First-principles data

Within PBEsol (partly with r2SCAN force constants) + T-matrix and Boltzmann transport, the point defect As_Zn in Ga1 In1 O4 Zn1 (R3m) (ordered approximant, 1e20 defects/cc, each with charge +1, excl. free-carrier scattering, directional avg.) (remark: the same calculation in r2SCAN missed its lab check on dopants that give free carriers; the defect's scattering is probably a little low; the real, disordered material conducts heat much less well; probably a little high, from the phonon mesh; rough, as it relaxed to another structure than r2SCAN's; that move may be an artifact of one k-point) is found to have a lattice thermal conductivity reduction at 300 K of 39 % and an excess thermal resistivity at 300 K of 28 m K/kW.
The point defect S_As in zincblende GaAs (charge +1, defect conc. 1E20 cm-3, w/o free-carrier scattering) was studied in HSE06 (partly with r2SCAN force constants) + T-matrix and Boltzmann transport (remark: the same calculation in r2SCAN missed its lab check on dopants that give free carriers; the defect's scattering is probably a little low), where its lattice thermal conductivity reduction at 300 K equals 15 % and its excess thermal resistivity at 300 K equals 3.9 m K/kW.
Within PBEsol (partly with r2SCAN force constants) + T-matrix and Boltzmann transport, a vacancy on O's site in B1 MgO (charge +2, defect conc. 1E20 cm-3, w/o free-carrier scattering) (remark: the same calculation in r2SCAN missed its lab check on dopants that give free carriers; the defect's scattering is probably a little low; a lower structure may have been missed; this charge state may not be the stable one) is found to have a lattice thermal conductivity reduction at 300 K of 22 % and an excess thermal resistivity at 300 K of 5.4 m K/kW.
Within r2SCAN + T-matrix and Boltzmann transport, the point defect Sn_P in zincblende InP (charge -1, defect conc. 1E20 cm-3, w/o free-carrier scattering) (remark: this method missed its lab check on dopants that give free carriers; the defect's scattering is probably a little low) is found to have a lattice thermal conductivity reduction at 300 K of 61 % and an excess thermal resistivity at 300 K of 24 m K/kW.
The point defect Mo_Ga in wurtzite GaN (q = +1, S = 2/2, n_def = 1×10²⁰ cm⁻³, without phonon–carrier scattering, orientational average) was studied in PBEsol (partly with r2SCAN force constants) + T-matrix and Boltzmann transport (remark: the same calculation in r2SCAN missed its lab check on dopants that give free carriers; the defect's scattering is probably a little low; leaves out scattering by the defect's spin or reorientation; from a small supercell, whose images affect the defect strongly), where its lattice thermal conductivity reduction at 300 K equals 42 % and its excess thermal resistivity at 300 K equals 3.2 m K/kW.
Within r2SCAN + T-matrix and Boltzmann transport, the point defect Mgᵢ in wurtzite AlN (P6₃mc) (defects of charge +2 at 1×10²⁰ cm⁻³, no scattering by free electrons or holes, mean over crystal directions) (remark: this method missed its lab check on dopants that give free carriers; the defect's scattering is probably a little low) is found to have a lattice thermal conductivity reduction at 300 K of 46 % and an excess thermal resistivity at 300 K of 2.5 m K/kW.
The point defect Nb_Ge in zincblende Ge₀.₅Si₀.₅ (F-43m) (ordered structure, charge state -1, 2 unpaired electrons, free-carrier scattering neglected, defect concentration 1 × 10²⁰ cm⁻³) was studied in HSE06 (partly with r2SCAN force constants) + T-matrix and Boltzmann transport (remark: the same calculation in r2SCAN missed its lab check on dopants that give free carriers; leaves out scattering by the defect's spin or reorientation; from a small supercell, whose images affect the defect strongly; the real, disordered material conducts heat much less well), where its lattice thermal conductivity reduction at 300 K equals 62 % and its excess thermal resistivity at 300 K equals 12 m K/kW.
The point defect Mg_Al in α-Al₂O₃ (defects of charge -1 at 1×10²⁰ cm⁻³, no scattering by free electrons or holes, mean over crystal directions) was studied in r2SCAN + T-matrix and Boltzmann transport (remark: this method missed its lab check on dopants that give free carriers; the defect's scattering is probably a little low), where its lattice thermal conductivity reduction at 300 K equals 3.7 % and its excess thermal resistivity at 300 K equals 0.98 m K/kW.
The point defect C_Sb in GaSb-I (charge -1, defect conc. 1E20 cm-3, w/o free-carrier scattering) was studied in r2SCAN + T-matrix and Boltzmann transport (remark: this method missed its lab check on dopants that give free carriers; the defect's scattering is probably a little low), where its lattice thermal conductivity reduction at 300 K equals 40 % and its excess thermal resistivity at 300 K equals 19 m K/kW.
The point defect Znᵢ in zincblende SiC (charge +2, defect conc. 1E20 cm-3, w/o free-carrier scattering) was studied in r2SCAN + T-matrix and Boltzmann transport (remark: this method missed its lab check on dopants that give free carriers; the defect's scattering is probably a little low; may not be converged in the phonon mesh), where its lattice thermal conductivity reduction at 300 K equals 59 % and its excess thermal resistivity at 300 K equals 2.8 m K/kW.
The point defect Si_Ga in alpha-Ga₂O₃ (defects of charge +1 at 1×10²⁰ cm⁻³, no scattering by free electrons or holes, mean over crystal directions) was studied in HSE06 (partly with r2SCAN force constants) + T-matrix and Boltzmann transport (remark: the same calculation in r2SCAN missed its lab check on dopants that give free carriers; the defect's scattering is probably a little low), where its lattice thermal conductivity reduction at 300 K equals 5.8 % and its excess thermal resistivity at 300 K equals 4.2 m K/kW.
The point defect Naᵢ in C (Fd-3m) (charge +1, defect conc. 1E20 cm-3, w/o free-carrier scattering) was studied in HSE06 (partly with r2SCAN force constants) + T-matrix and Boltzmann transport (remark: the same calculation in r2SCAN missed its lab check on dopants that give free carriers; from a small supercell, whose images affect the defect strongly), where its lattice thermal conductivity reduction at 300 K equals 74 % and its excess thermal resistivity at 300 K equals 1.1 m K/kW.
Within r2SCAN + T-matrix and Boltzmann transport, the point defect Liᵢ in beta-Si₃N₄ (defects of charge +1 at 1×10²⁰ cm⁻³, no scattering by free electrons or holes, mean over crystal directions) (remark: this method missed its lab check on dopants that give free carriers; the defect's scattering is probably a little low; this method makes the pure crystal's conductivity far too high; a defect's relative effect may be much too large; rough, as an atom is too loosely held to be harmonic) is found to have a lattice thermal conductivity reduction at 300 K of 16 %.
Within PBEsol (partly with r2SCAN force constants) + T-matrix and Boltzmann transport, the point defect Mg_Ge in diamond-cubic Ge (Fd-3m) (charge -2, defect conc. 1E20 cm-3, w/o free-carrier scattering) (remark: the same calculation in r2SCAN missed its lab check on dopants that give free carriers; the host's gap nearly or wholly closes in this functional; sensitive to a small gap between the defect's levels) is found to have a lattice thermal conductivity reduction at 300 K of 44 % and an excess thermal resistivity at 300 K of 16 m K/kW.
The point defect Sc_In in cubic InAs (F-43m) (neutral, defect concentration 1 × 10²⁰ cm⁻³) was studied in r2SCAN + T-matrix and Boltzmann transport (remark: this method missed its lab check; the host's gap nearly or wholly closes in this functional), where its lattice thermal conductivity reduction at 300 K equals 37 % and its excess thermal resistivity at 300 K equals 24 m K/kW.
Within PBEsol (partly with r2SCAN force constants) + T-matrix and Boltzmann transport, interstitial Fe in rutile SnO2 (P42/mnm) (charge +3, 5 unpaired electrons, no free-carrier scattering, 1e20 defects/cm³, averaged over directions) (remark: the same calculation in r2SCAN missed its lab check on dopants that give free carriers; the defect's scattering is probably a little low; leaves out scattering by the defect's spin or reorientation; rough, as an atom is too loosely held to be harmonic) is found to have a lattice thermal conductivity reduction at 300 K of 42 % and an excess thermal resistivity at 300 K of 19 m K/kW.